DFT results

Task: estimate the r2SCAN+rVV10 result for the reaction W-O + NH3 → W-NH2 + H-O of one molecule with one W-O bond in WO3 with an amorphous structure (in the product, at one 1.83 Å W–O bond picked for a low product, with the attacked W bonded to 6 O, and the leaving O to 2 W at 112° to the bond) (remark: a learned potential made the glass; other bonds change too; its cells are open ones, with large voids; the attacked bond doesn't fully break).
Answer: QTAIM charge of the attacked W center 3.02 e, atoms-in-molecules (AIM) net charge of the leaving oxygen -1.25 e, partial charge (Bader) on the molecule's N -1.23 e and net Bader charge on the transferring H 0.69 e